{"compound": "aqueous cleavage of the Si-N bond of Si(OSi(OH)3)(OH)2-NHSiH3 (a cluster model of nitride with silica on it) by OH⁻", "system": "1 M etchant, 3 more waters treated explicitly, associative channel", "method": "ωB97M-V/SMD//B3LYP-D4", "remark": "this method missed its lab check; ωB97M-V's Si-N barriers are far below those from measured etch rates", "Gibbs energy barrier at 25 °C (largest rise from the reactants or any minimum reached first) [kJ/mol]": 59.3, "log10 of the Eyring rate per bond in s⁻¹ (25 °C, 1 mol/L of etchant)": 2.4, "log10 of the second-order Eyring rate constant per bond in L mol⁻¹ s⁻¹ (25 °C, dilute limit)": 7.3}
{"compound": "low-density amorphous structure of InGaZnO₄ at 4.75 grams per cubic centimetre", "system": "O atom (of a hydroxyl; neighbours Zn at 2.12 Å (which has 4 O), Zn at 2.13 Å (4 O), In at 2.21 Å (6 O); H at 0.996 Å; 1.0 Å from the defect) at interstitial H (charge +1; as a hydroxyl; nearest metals Zn at 2.5 Å, In at 2.6 Å, Zn at 2.6 Å, In at 2.8 Å and In at 3.0 Å)", "method": "LAK on r2SCAN geometries", "remark": "such values missed their lab check; a learned potential made the glass", "quadrupole coupling C_Q of ¹⁷O [MHz]": -4.62, "field-gradient asymmetry η": 0.56}
{"compound": "HCl on clean α-Al₂O₃(11̄02)", "system": "molecularly adsorbed at 0.82 per nm²", "method": "r2SCAN+rVV10", "remark": "at best metastable, as a reacted form is lower in r2SCAN+rVV10", "deformation energy of the surface [eV]": 0.05, "deformation energy of the adsorbate [eV]": 0.00, "interaction energy of the deformed adsorbate and surface [eV]": -0.61, "nonlocal dispersion term of the adsorption energy [eV]": -0.15, "zero-point energy change on adsorption [eV]": 0.05, "highest harmonic wavenumber of the adsorbate [cm-1]": 2887}
{"compound": "4H-carborundum", "system": "Ruᵢ defect, charge-state-specific ground-state geometry", "method": "DD-r2SCAN", "remark": "not checked against measurements", "transition level above valence band (+1/-1) [eV]": 2.34, "pressure coefficient of the transition level's height above the valence band (+1/-1) [meV/GPa]": 16, "pressure coefficient of the transition level's depth below the conduction band (+1/-1) [meV/GPa]": -13}
{"compound": "amorphous HfO2 with 6.7 OH per nm², after replacing 1.7 OH per nm² by Br", "system": "reaction OH(surface) + HBr(g) → Br(surface) + H2O(g), 1.20 nm² cell", "method": "r2SCAN+rVV10", "remark": "not checked against measurements; a rebuilt layer, which a real surface needn't reach; one patch of a glass that a learned potential made", "mean reaction energy (from zero up to this coverage) [eV]": -0.62, "mean reaction energy (from 0.8 per nm² up to this coverage) [eV]": -0.50}
{"compound": "α-gallium mononitride", "system": "As(N)–V(N) center, charge 0, spin 1/2, about Cs symmetry, nucleus: Ga with 4 N at 1.94 to 1.96 Å, 5.56 Å from the atom with the most spin, mean of 2 alike", "method": "HSE06", "remark": "the isotropic part lacks core polarization", "principal ⁶⁹Ga hyperfine value (smallest in size) [MHz]": 32.1, "principal ⁶⁹Ga hyperfine value (middle in size) [MHz]": 32.2, "principal ⁶⁹Ga hyperfine value (largest in size) [MHz]": 37.3}
{"compound": "amorphous In-Ga-Zn oxide (In:Ga:Zn = 5:1:3)", "system": "In atom (with a share of the trapped electrons; neighbours O at 2.26, 2.32, 2.47 and 2.51 Å; nearest metal Ga at 3.12 Å; 3.08 Å from the defect) at interstitial H (charge -1; as a hydroxyl; nearest metals Zn at 2.4 Å, In at 2.5 Å, In at 2.6 Å, In at 2.9 Å and In at 3.1 Å)", "method": "r²SCAN", "remark": "a learned potential made the glass; it may ionize in a larger cell; metals trap two of the electrons, and in HSE06 such forms are almost never as stable as charge +1; includes a lasting rearrangement of the glass", "gain of s electrons in the atom's sphere (relative to the same atom without the defect)": 0.26}
{"compound": "amorphous gallium-zinc oxide (5:1 Ga:Zn)", "system": "Ga atom (with a share of the trapped electrons; neighbours O at 1.84, 1.95 and 1.95 Å; nearest metal Ga at 2.41 Å; 2.42 Å from the defect) at interstitial H (charge -1; as a hydroxyl; nearest metals Ga at 2.3 Å, Ga at 2.4 Å, Ga at 2.4 Å, Ga at 2.9 Å and Ga at 3.0 Å)", "method": "r²SCAN", "remark": "such values missed their lab check; a learned potential made the glass; metals trap two of the electrons, and in HSE06 such forms are almost never as stable as charge +1", "quadrupole coupling C_Q of ⁷¹Ga [MHz]": -24.2, "field-gradient asymmetry η": 0.86}
{"compound": "SiH₃I* → SiH₃* + I* on the Si-terminated Mo₃Si(110) surface", "method": "harmonic transition-state theory on RPBE//rev-vdW-DF2", "remark": "it probably has a faster way to split", "log10 of the forward rate constant in s⁻¹ (200 °C)": 11.3, "log10 of the forward rate constant in s⁻¹ (300 °C)": 11.5, "log10 of the forward rate constant in s⁻¹ (400 °C)": 11.7, "log10 of the backward rate constant in s⁻¹ (300 °C, per site at unit coverages)": 10.1, "log10 of the reaction probability per collision from the gas (300 °C)": 0.0}
{"compound": "arsenic-doped 4H-SiC (P6_3mc) containing 1.3×10²¹ cm⁻³ of substitutional As_C (2.78% of that sublattice)", "system": "neutral dopants periodically arranged on hexagonal sites (4 Si neighbors, symmetry 3m), undoped lattice constants from r2SCAN, SOC omitted", "method": "TASK on r2SCAN geometries", "remark": "not checked against measurements; another form is close in energy, and other methods may prefer it", "shift on doping of the lowest level into which the conduction band edge splits [eV]": -0.193, "spectral weight of the lowest level into which the conduction band edge splits [%]": 88, "shift on doping of the second-lowest level into which the conduction band edge splits [eV]": 0.075, "spectral weight of the second-lowest level into which the conduction band edge splits [%]": 8}
{"compound": "BHOH* dissociation into BH* and OH* on W(110)", "method": "RPBE//rev-vdW-DF2", "activation barrier from the adsorbed reactant [eV]": 1.19}
{"compound": "Mo(N(CH3)2)4 adsorbed on Mo(110)", "method": "detailed balance with unit sticking on rev-vdW-DF2", "remark": "this method missed its lab check on binding energies; some starts fell apart, so it may be short-lived", "log10 of the desorption rate constant in s⁻¹ (200 °C)": -20.4, "log10 of the desorption rate constant in s⁻¹ (300 °C)": -13.1, "log10 of the desorption rate constant in s⁻¹ (400 °C)": -7.9}
{"compound": "an isolated pair of neutral Ar and Fe atoms", "system": "lowest electronic state found, the interaction energy over the bare nuclei's repulsion", "method": "scalar-relativistic r2SCAN", "remark": "not checked against measurements", "screening function (3 Å apart)": 2.15e-05}
{"compound": "amorphous phase of In-Ga-Zn-O with 3:2:1 cation stoichiometry", "system": "Ga atom (bonded to 5 O; 2.24 Å from the defect) at an O vacancy (charge +2; the missing O was bonded to 2 In and 2 Ga; nearest metals In at 2.2 Å, Ga at 2.2 Å, Ga at 2.3 Å, In at 2.4 Å and In at 3.0 Å)", "method": "HSE06 on r2SCAN geometries", "remark": "such values missed their lab check; a learned potential made the glass; includes a lasting rearrangement of the glass", "quadrupole coupling C_Q of ⁷¹Ga [MHz]": 17.0}
{"compound": "gas-phase reaction Rh(acac)(cod) → Rh(cod) + acac", "system": "acac: acetylacetonate, cod: 1,5-cyclooctadiene", "method": "a collision-limit estimate on CCSD(T)//PBE0-D3(BJ) with Lindemann falloff", "remark": "not checked against measurements", "log10 of an upper bound on the rate constant in s⁻¹ (300 °C, in 100 Pa of N2)": -17.9}
{"compound": "amorphous phase of In-Ga-Zn-O with 5:1:6 cation stoichiometry", "system": "O atom (of a hydroxyl; neighbours In at 2.13 Å (which has 5 O), In at 2.21 Å (5 O), In at 2.47 Å (6 O); H at 1.006 Å; 1.01 Å from the defect) at an O vacancy holding two H (charge +2; as one H on metal and a hydroxyl; the missing O was bonded to 3 In; nearest metals In at 2.0 Å, In at 2.3 Å, In at 2.6 Å, In at 2.9 Å and In at 3.3 Å)", "method": "HSE06 on r2SCAN geometries", "remark": "such values missed their lab check; a learned potential made the glass; the sign means little, as η is near 1", "quadrupole coupling C_Q of ¹⁷O [MHz]": -3.77, "field-gradient asymmetry η": 1}
{"compound": "elemental ruthenium", "space_group": "P6₃/mmc, hexagonal", "system": "freestanding (101̄0) thin film (t = 1.17 nm), 10 atomic layers thick, both surfaces Ru-terminated and cut 0.78 Å above the subsurface layer, ordered N overlayer of 8.7 atoms nm⁻² on top, T = 300 K, current in the [0001] direction", "method": "RPBE on rescaled r2SCAN geometries", "remark": "not checked against measurements; functionals differ widely on its moments", "ballistic conductance per width [G₀/nm]": 13.3, "ballistic conductance per cross-sectional area [×10¹⁵ S/m²]": 0.872, "ratio to the bulk's ballistic conductance per area": 0.529, "ratio to the bulk's conductivity (at the same constant relaxation time)": 0.258, "share of the ballistic conductance in the majority spin channel [%]": 53, "ratio to the clean film's ballistic conductance (along the same crystal direction)": 0.798}
{"compound": "zinc blende Al₀.₈₃Sc₀.₁₇N in which O replaces 12.5% of the anions and 4.17% of the cation sites are vacant for charge compensation", "system": "zero external stress, random alloy modelled by one Al₃₈Sc₈N₄₂O₆ SQS", "method": "LDA", "remark": "not checked against measurements", "lattice constant a [Å]": 4.401}
{"compound": "single gas-phase pair of neutral O and Cl atoms", "system": "lowest state found, a positive value means Cl is the positive end of the dipole", "method": "scalar-relativistic r2SCAN", "dipole moment (1.4 Å apart) [D]": 1.17}
{"compound": "hafnium monosilicide", "space_group": "Pnma, orthorhombic", "system": "V(Si) defect", "method": "r²SCAN", "remark": "not checked against measurements", "migration volume (along a) [Å³]": 11.0, "Vineyard attempt frequency (along a) [THz]": 9.3, "magnitude of the saddle's imaginary frequency (along a) [THz]": 4.1}
{"compound": "gas-phase reaction CuCl → Cu + Cl", "method": "ωB97M(2)//PBE0-D3(BJ)", "reaction enthalpy at 298 K [kJ/mol]": 366.8}
{"compound": "clean α-quartz SiO₂(0001) terminated with Si–O–Si bridges", "system": "reaction H2S → SH* + H* (dissociative adsorption), 1.44 nm² supercell", "method": "HSE06-D3(BJ)//r2SCAN+rVV10", "remark": "one edge is a state of the slab's back", "computed gap of the thin slab with its surface states (before the step) [eV]": 7.71, "highest occupied level of the slab (before the step, relative to vacuum) [eV]": -9.71, "lowest unoccupied level of the slab (before the step, relative to vacuum) [eV]": -2.00}
{"compound": "tetragonal (P42/nmc) phase of HfO₂ doped with Sc on 6.25% of cation sites, with 1.56% of the O sites vacant for charge compensation", "system": "+1% biaxial strain relative to the polar phase's (111) plane, lowest-energy orientation for this phase, one Hf₃₀Sc₂O₆₃ SQS cell", "method": "PBEsol", "remark": "not checked against measurements; the tetragonal cell is distorted, and is tetragonal only on average", "shortest edge of the pseudocubic cell [Å]": 5.044, "middle edge of the pseudocubic cell [Å]": 5.099, "longest edge of the pseudocubic cell [Å]": 5.149}
{"compound": "Hf atom inserted into amorphous TaN", "system": "geometry-optimized from the largest cavities, site average", "method": "PBEsol on r2SCAN geometries", "remark": "not checked against measurements; a learned potential made the glass", "solution energy (against bulk Hf) [eV]": -1.34}
{"compound": "aqueous cleavage of the Si-O bond of Si(OH)-O at a corner of the prism Si6O9, on the edge between its two triangles, whose other corners bear H (a cluster model of SiO2) by HF with H3O⁺", "system": "1 M pre-complexed etchant, +3 explicit H2O, associative route", "method": "ωB97M-V/C-PCM//B3LYP-D4", "remark": "this method missed its lab check; the change with temperature is unreliable", "log10 of the Eyring rate per bond in s⁻¹ (80 °C, 1 mol/L of preassociated etchant)": 0.1}
{"compound": "gas-phase dissociation RhCp(CO)(OH2) → Rh(CO)(OH2) + Cp", "method": "PBE0-D3(BJ)//ωB97X-D3(BJ)", "remark": "not checked against measurements", "bond dissociation energy at 0 K [eV]": 2.79}
{"compound": "tetragonal (P42/nmc) HfO2 with V on 12.5% of the cation sites and compensating vacancies on 3.12% of the cation sites", "system": "stress-free, one quasi-random Hf27V4O64 cell", "method": "LDA", "remark": "not checked against measurements; the tetragonal cell is distorted, and is tetragonal only on average", "mean optical permittivity": 5.48}
{"compound": "the gas-phase dissociation CuCp(OH2)⁺ (rearranged) → Cu(OH2) + Cp⁺", "method": "ωB97M-V//ωB97X-D3(BJ)", "remark": "not checked against measurements", "dissociation energy at 0 K [eV]": 4.50}
{"compound": "zinc blende GaN with Gd on 8.33% of the cation sites", "system": "stress-free, one quasi-random Ga44Gd4N48 cell", "method": "PBEsol", "remark": "not checked against measurements", "lattice constant a [Å]": 4.563}
{"compound": "regular Hf-O bond near the a-HfO₂/a-InGa₃Zn₂O₈ interface", "system": "3.0 Å into the amorphous HfO2 from interface 1, total charge 0, reaction: Hf-O + H2O → Hf-OH + H-O", "method": "RPBE", "remark": "one path at one site in one model; may include a change elsewhere in the stack; the reactants have a lower arrangement; the products have a lower arrangement; not checked against measurements", "reaction energy (final less initial state) [eV]": 0.35}
{"compound": "anatase (titanium(IV) oxide)", "system": "Fe(Ti) defect, charge 0, spin 2, about D2d symmetry, nucleus: Fe with 6 O at 1.83 to 1.98 Å, part of the defect and with the most spin", "method": "HSE06", "remark": "transition-metal guests' couplings missed their lab check; the orbital term is left out, and may be large", "principal ⁵⁷Fe hyperfine value (smallest in size) [MHz]": -16.1, "principal ⁵⁷Fe hyperfine value (middle in size) [MHz]": -16.1, "principal ⁵⁷Fe hyperfine value (largest in size) [MHz]": -27.4, "core-polarization part of the isotropic ⁵⁷Fe hyperfine coupling [MHz]": -31.1}
{"compound": "gas-phase dissociative ionization e⁻ + BMe2(NSi2H6) → BMe(NSi2H6)⁺ + CH3 + 2 e⁻", "method": "B2GP-PLYP-D3(BJ)//ωB97X-D3(BJ)", "remark": "not checked against measurements", "thermochemical threshold energy at 0 K [eV]": 9.61}